Compound & Space group & System & Theory & Remark & Result \\
\hline
FeScSi & P4/nmm & (100) slab, 5.8 Å film & HSE06 hybrid DFT & doubtful: it includes the strain energy of another functional's geometry & surface energy σ 2.29 J m-2 \\
Fr4SbAs5 & Cm & - & HSE06 hybrid DFT & - & formation enthalpy -0.43 eV per atom \\
Y2Ir3Zn & R-3m & Rh substituting for Ir, 1 in 12 & r2SCAN meta-GGA & - & D(E) averaged from about 0.4 eV below to about 0.4 eV above E$_F$ 0.656 states/eV per atom \\
ZnPd$_4$Ba$_2$As$_3$ & P-4m2 & neutral arsenic-on-palladium antisite defect (site 1 of 3), 30-atom cell & HSE06 hybrid DFT & - & D(E) averaged from about 0.4 eV below to about 0.4 eV above E$_F$ 0.349 states/eV per atom \\
AlYLa$_{14}$ & P4/mmm & - & HSE12 & - & D(E) averaged from about 0.4 eV below to about 0.4 eV above E$_F$ 1.104 states/eV per atom \\
ScLa$_4$Mg$_3$ & P4/mmm & (110) slab, 11.0 Å film & PET-OMat-S (machine-learned potential) & - & surface energy σ 0.66 J m-2 \\
CoBa$_3$C$_4$ & P-1 & - & HSE06 hybrid DFT & - & calculated E$_{gap}$ 0.00 eV \\
RuSr$_2$H$_6$ & Fm-3m & (110) slab, 10.6 Å film & HSE06 hybrid DFT & - & EA 1.69 eV \\
GaNi$_2$La$_2$ & Cmmm & (110) slab, 11.3 Å film & r2SCAN-L & - & calculated E$_{gap}$ 0.00 eV \\
ScSbSe$_2$Te & Cm & sheet, 1 layer & HSE06+D3 & doubtful & ionization energy 5.09 eV \\
Sc$_2$Te$_3$ & Fddd & (001) slab, 12.2 Å film & HSE06 hybrid DFT & - & calculated E$_{gap}$ 1.33 eV \\
Sn2Ge3 & C2/m & neutral Ge vacancy (site 3 of 3), 30-atom cell, Ge-rich & DFT (PBEsol) & - & ΔE$_f$ 1.24 eV \\